## tetragonal AgCuIn4 in I422, Mg incorporated on the Ag sublattice, 1 in 4
DFT-r2SCAN results
density of states within about 0.4 eV of the Fermi energy: 0.376 states/eV per atom

## CuPt-ordered InAs0.5Sb0.5, Ge incorporated on the Sb sublattice, 1 in 7
DFT-PBE results
density of states within about 0.4 eV of the Fermi energy: 0.153 states/eV per atom

## cubic TiAg3 in Pm-3m
DFT-PBEsol results
remark: doubtful
density of states within about 0.4 eV of the Fermi energy: 1.151 states/eV per atom

## tetragonal LiCoAs in P4/nmm, neutral As-on-Co antisite, 24-atom cell
DFT (LDA) results
density of states within about 0.4 eV of the Fermi energy: 0.598 states/eV per atom